Calculated properties

r2SCAN+rVV10 predicts that InSbS4 in P2/m (at 300 K) has a median free path (heat carriers) of 58 nm, a median speed (heat carriers) of 2.9 km/s and a median lifetime (heat carriers) of 18 ps.